{"formula": "Ga2O3 in the amorphous state", "case": "O atom (bonded to 3 Ga; 3.90 Å from the defect) at interstitial H (charge -1; as H on metal; nearest metals Ga at 1.5 Å, Ga at 1.9 Å, Ga at 2.9 Å, Ga at 3.2 Å and Ga at 3.3 Å)", "xc": "r2SCAN meta-GGA", "remark": "not checked against measurements; a learned potential made the glass; usually not the lowest form at this charge; without the cell's charged background, about 0.2 eV higher per unit of positive charge; with the core hole its sign may differ", "O 1s binding energy shift in the initial-state approximation, relative to the O mean in the pristine film [eV]": -0.45, "initial-state oxygen 1s core-electron binding energy minus that of the same atom without the defect [eV]": -0.19}
{"formula": "amorphous ternary oxide containing indium and zinc in a mole ratio of 1 to 5", "case": "O atom (bonded to 2 In and 2 Zn at 1.98 to 2.24 Å), defect-free, melt-quenched sample 1", "xc": "LAK on r²SCAN geometries", "remark": "such values missed their lab check; a learned potential made the glass", "C_Q (e²qQ/h) of ¹⁷O [MHz]": -3.10}
{"formula": "A15 Mo3Ge", "sg": "Pm-3n, no. 223", "case": "(111) single crystal, transport along [10-1], fully diffuse surface scattering (p = 0)", "xc": "r²SCAN + a Boltzmann size-effect model", "remark": "not checked against measurements; its bulk resistivity comes from a calculation that missed its lab check", "resistivity at 295 K for a film thickness of 5 nm [uOhm cm]": 23.4, "resistivity at 295 K for a film thickness of 10 nm [uOhm cm]": 19.2, "resistivity at 295 K for a film thickness of 20 nm [uOhm cm]": 17.1}
{"formula": "wurtzite GaN with Y on 8.33% of the cation sites", "case": "(0001) film at -3% biaxial strain, one quasi-random Ga44Y4N48 cell, lowest unconstrained path found for polarization reversal in 48 formula units", "xc": "r²SCAN+rVV10", "remark": "not checked against measurements", "polarization switching barrier [meV per formula unit]": 108.9}
{"formula": "amorphous InGaZnO_x (In/Ga/Zn molar ratio 4/2/3)", "case": "Ga atom (bonded to 4 O; 3.12 Å from the defect) at an O vacancy (charge 0; the missing O was bonded to 1 In, 1 Ga and 1 Zn; nearest metals In at 1.4 Å, Zn at 1.9 Å, Zn at 2.7 Å, Ga at 3.1 Å and In at 3.4 Å)", "xc": "r2SCAN meta-GGA", "remark": "such values missed their lab check; a learned potential made the glass; the sign means little, as η is near 1", "⁷¹Ga quadrupole coupling C_Q (eQV_zz/h) [MHz]": -19.0, "asymmetry parameter η of the electric field gradient tensor": 0.97}
{"formula": "surface dissociation step CH3CHCH* + * → CH3CCH* + H* on Al/Sc-terminated Al3Sc(111)", "xc": "harmonic transition-state theory on RPBE//rev-vdW-DF2", "log10 of the forward rate coefficient in s⁻¹ at 200 °C": 6.4, "log10 of the forward rate coefficient in s⁻¹ at 300 °C": 7.4, "log10 of the forward rate coefficient in s⁻¹ at 400 °C": 8.1, "log10 of the site-normalized backward rate constant in s⁻¹ at unit coverages, 300 °C": 6.1}
{"formula": "perovskite-structured BaTiO3 with 1 vacancy on the Ti sublattice and 2 on the O sublattice per 8 f.u.", "case": "lowest-energy configuration found, relaxed at zero stress, space group Cm, pseudocubic axes a ≤ b ≤ c, single domain, clamped, 0 K", "xc": "DFT (PBEsol)", "remark": "the same calculation in r2SCAN+rVV10 missed its lab check; seems to include a switch that may be irreversible; the cell is polar, so this may be a frozen ferroelectric's response", "εr along b between E = −1 and +1 MV/cm": 146, "induced polarization along b at 1 MV/cm (stiffer sense) [μC/cm²]": 11.46, "energy storage density at 1 MV/cm along b, in the stiffer direction [J/cm³]": 6.30, "field-induced polarization at 1 MV/cm along b in the softer sense [μC/cm²]": 14.18, "volumetric capacitive energy density at 1 MV cm⁻¹ along b, for the field sign giving the larger induced polarization [J/cm³]": 4.97}
{"formula": "4H-SiC", "sg": "P63mc", "case": "O on C's site, on the hexagonal site of C, net spin 0 μB at charge +2 and 1 μB at charge +1", "xc": "DD-r²SCAN", "remark": "such values missed their lab check", "photon energy of vertical emission on electron capture at charge +2, if radiative [eV]": 0.75, "vertical photoionisation energy for electron release from charge state +1 [eV]": 2.06, "vertical transition energy for radiative hole capture, initial charge state +1 [eV]": 1.44, "vertical optical ionization energy, hole to the valence band, initial charge state +2 [eV]": 2.76}